DFT results

[r²SCAN+rVV10] Cs2PbI3Cl (Immm): principal component of the electric field gradient at the cesium site = -1.67 ×10²¹ V/m², asymmetry parameter of the electric field gradient at Cs = 0.35, absolute value of the nuclear quadrupole coupling constant of cesium = 0.138 MHz, maximum cesium nuclear quadrupole resonance (NQR) frequency = 0.029 MHz, principal component of the electric field gradient at the lead site = 8.53 ×10²¹ V/m², asymmetry parameter of the electric field gradient at Pb = 0.19